Calculated properties

Al1 N1, Zr_Al-O_N associate, charge state 0, Cs symmetry by HSE06 at r2SCAN's lattice (remark: the ground state's spin is unsure) => mean distance from O to 2 Al neighbours (for the defect's O) 1.826 Å